Calculated properties

We ran PBE on ordered Mo0.75W0.25S2 (space group Pmm2, No. 25) (remark: doubtful) and found that its mean electron effective mass is 0.71 electron masses. When an isolated sheet of WSe2 (tungsten selenide) is calculated with PBE, the mean electron effective mass is 0.33 electron masses. We ran r2SCAN on InPO4 (space group Cmmm, No. 65) and found that its mean electron effective mass is 0.27 electron masses. We ran PBEsol on ZrTiO4 (space group Pc) (+0.75% uniaxial strain along [100]) (remark: doubtful) and found that its mean electron effective mass is 1.79 electron masses. When Sc2GaAlO6 (space group R3) is calculated with r2SCAN (remark: doubtful), the mean electron effective mass is 0.82 electron masses. Experiment gives unstrained C (diamond, Fd-3m) an electron mass of 0.386 m_e (single crystal, conductivity, time-resolved cyclotron resonance). We ran GFN1-xTB (tight binding) on C (space group Fd-3m, No. 227) (-3% (001) biaxial strain, out-of-plane dimension fixed) and found that its mean electron effective mass is 0.35 electron masses. When HfZr2SnO8 (hafnium zirconium tin oxide) (space group Amm2, No. 38) ([001], [100] shear strain component = +6.75%) is calculated with PBEsol, the mean electron effective mass is 0.54 electron masses. When Si2GeO6 (space group C222, No. 21) (under 5 GPa) is calculated with PBE, the mean electron effective mass is 0.55 electron masses. We ran PW91 on TiWO5 (titanium tungsten oxide) (space group I4mm, No. 107) (remark: doubtful) and found that its mean electron effective mass is 0.38 electron masses. When Ga3PAs2 (space group I-4m2, No. 119) is calculated with PBEsol, the mean electron effective mass is 0.05 electron masses. We ran PBE on Cs2MnNiI6 (cesium manganese nickel iodide) (space group P-3m1, No. 164) (uniaxial strain ∥ [1-100]: -3.6%) (remark: doubtful) and found that its mean electron effective mass is 1.52 electron masses. When dolomite-type MgCdC2O6 (space group R-3, No. 148) ([1-100], [0001] shear strain component = +5.4%) is calculated with WC, the mean electron effective mass is 0.91 electron masses. When In2GaAlO6 (indium gallium aluminum oxide) (space group Cm, No. 8) (+2% (001) biaxial strain, out-of-plane dimension fixed) is calculated with LAK, the mean electron effective mass is 0.25 electron masses. When Ge2SiN4 (space group Cc, No. 9) ((100) biaxial strain, ε = +1.5%) is calculated with LDA, the mean electron effective mass is 0.31 electron masses. When GeSi3O8 (space group C2/m) (+2% biaxial strain in the (100) plane) is calculated with WC, the mean electron effective mass is 0.43 electron masses. When Hf3GeO8 (space group C2/m) is calculated with MS2, the mean electron effective mass is 0.53 electron masses. When Si3GeN4SeO (space group P1) (-1.5% biaxial strain in the (100) plane) is calculated with PBE+D3(BJ), the mean electron effective mass is 0.69 electron masses. We ran PBE on SnZn4S5 (tin zinc sulfide) (space group I-4m2, No. 119) (remark: doubtful) and found that its mean electron effective mass is 0.70 electron masses. When intermetallic ZrCoBi (space group F-43m, No. 216) is calculated with PBEsol, the mean electron effective mass is 1.61 electron masses. We ran PBEsol on an isolated sheet of Bi2Sc2SeTe5 and found that its mean electron effective mass is 0.17 electron masses. When Sn2ZrTiO6 (space group P4mm) is calculated with PW91, the mean electron effective mass is 0.35 electron masses. We ran PBE on ordered In0.4Al0.6N (space group R-3m, No. 166) (+2.4% (0001) biaxial strain, out-of-plane dimension fixed) and found that its mean electron effective mass is 0.17 electron masses. When Ca3AsSb (space group Pmm2, No. 25) ((001) biaxial strain, ε = -1%) is calculated with RPBE, the mean electron effective mass is 0.80 electron masses. We ran rev-vdW-DF2 on Pd3P2S8 (space group P-3m1) (-3% uniaxial strain along [1-100]) and found that its mean electron effective mass is 0.96 electron masses. When PbHfN2 (lead hafnium nitride) (space group P4/nmm, No. 129) is calculated with PBEsol, the mean electron effective mass is 0.19 electron masses. When an isolated sheet of WTe2 (tungsten telluride) (uniaxial strain ε_xx = -1.5%, x ∥ shortest lattice vector) is calculated with WC (remark: doubtful), the mean electron effective mass is 0.45 electron masses. When YSc2InN4 (yttrium scandium indium nitride) (space group Cmme, No. 67) is calculated with PW91, the mean electron effective mass is 0.26 electron masses. When ordered Sn0.5Si0.5O2 (space group P2_1, No. 4) is calculated with r2SCAN, the mean electron effective mass is 0.57 electron masses. When ordered LaCl1.5Br1.5 (space group Pm, No. 6) ([010], [001] shear strain component = +3.6%) is calculated with PBE (remark: doubtful), the mean electron effective mass is 6.71 electron masses. We ran PBEsol on Ga2Al2P3As (space group Pm) (+1.2% biaxial strain in the (100) plane) and found that its mean electron effective mass is 0.36 electron masses. When an isolated sheet of Sb2Se2Te (uniaxial strain ε_yy = +2.25%, y in-plane and ⊥ shortest lattice vector) is calculated with r2SCAN+D4, the mean electron effective mass is 0.12 electron masses. We ran PW91 on an isolated sheet of ordered Sn0.75Ge0.25S2 and found that its mean electron effective mass is 0.39 electron masses.